First-principles data

When Bi on Si's site next to Sb on Si's site in diamond cubic Si (Fd-3m) (charge 0) is calculated with r²SCAN (remark: such values missed their lab check; one k-point can split like atoms by about 0.3 eV; the frozen core may make Si's shifts 10 to 20% too large), the initial-state Si 2p core-level binding-energy shift relative to the perfect crystal, averaged over 3 atoms 6.3 Å from the defect center is -0.14 eV.